Calculated properties

According to ωB97M-V/SMD//B3LYP-D4 with 12 explicit outer waters, the aqueous [WO2(C6H4O2)(OH)(H2O)]⁻ ion (octahedral, singlet, ligand bound by 2 phenolic O; ligand, in any protonation state: catecholate) has a total IAO charge of the explicit outer hydration shell of -0.09 e. According to r2SCAN+rVV10, the ligand transfer O* + NbF5 → O-NbF4* + F*, which hands F to a top Hf atom (originally bonded to 5 O) on amorphous HfO2 with an unpassivated surface (1.19 nm² cell) (remark: not checked against measurements; one patch of a glass that a learned potential made) has an energy of reaction, separated reactants to product of -3.46 eV. According to HSE06 on r2SCAN geometries, an intrinsic-type stacking fault lying on (111) in substitutionally disordered ZB-Cd0.5Zn0.5Te (without segregation) (remark: the same calculation in r2SCAN missed its lab check) has a stacking-fault energy γSF of 12.0 mJ/m². At the HSE06 level, an O vacancy holding one H in amorphous In-Ga oxide (In:Ga = 1:5) (mean over 10 sites with 3 Ga around the site) (remark: a learned potential made the glass; not checked against measurements) shows an energy of reaction per H for incorporation of H from H2 gas into the vacancy, q = 0 before and +1 after filling, EF at CBM (negative = exothermic) of 0.00 eV and an energy of reaction per H for incorporation of H from H2 gas into the vacancy, q = +2 before and +1 after filling, EF at CBM (negative = exothermic) of -0.72 eV. According to r2SCAN on r2SCAN+rVV10 geometries, a surface Ga atom (bonded to 4 O, and to N of the adsorbate; 1.0 Å below the adsorbate-free surface's top heavy atom) beside the adsorbed product of the step O-H* + Hf(NMe2)4 → O-Hf(NMe2)3* + HNMe2 on non-crystalline InGaZnO4 carrying 6.9 OH per nm² of surface (coverage 0.86 per nm²) (remark: one small patch, and a learned potential made the glass; the surface is metastable, as it has a lower form; the product may have lower forms) has a ground-state Bader charge of Ga of 1.87 e and a Bader charge on core-ionised Ga, counting the hole's positive charge of 2.23 e. At the r2SCAN+rVV10 level, La-substituted GaN in the layered hexagonal phase, kept flat, with La at 8.33% cation-site occupancy (stress-free, one quasi-random Ga44La4N48 cell) (remark: not checked against measurements) shows an a lattice parameter of 3.377 Å and a lattice constant c of 4.818 Å. At the optB88-vdW on rev-vdW-DF2 geometries level, an ordered monolayer of the carboxylic acid C7H6O2 (R-COOH → RCOO* + ½ H2, R = phenyl) on bare Co(0001) (4.76 molecules per nm², 2 per cell) (remark: not checked against measurements; uncertain by about 0.2 μB) shows a spin moment change Δms of the FM slab on coating of -0.1 μB per molecule. According to transition-state theory on ωB97M(2)//PBE0-D3(BJ), the gas-phase reaction SnMe(NMe2)3 + HF → SnF(NMe2)3 + CH4 (remark: not checked against measurements; the barrier from the reactants' complex may be much higher) has a log10 of the pseudo-first-order rate constant in s⁻¹ at 100 Pa of co-reactant and 200 °C of -8.0, a log10 of the pseudo-first-order rate constant in s⁻¹ at 100 Pa of co-reactant and 300 °C of -6.2 and a log10 of the pseudo-first-order rate constant in s⁻¹ at 100 Pa of co-reactant and 400 °C of -4.9.